Computed values

With mBEEF, we obtain for a W atom occupying a Nb lattice site in KNbO3 in Amm2, No. 38 (1 in 6) (remark: doubtful: it includes the strain energy of another functional's geometry) a substitution energy E_sub of 3.09 eV.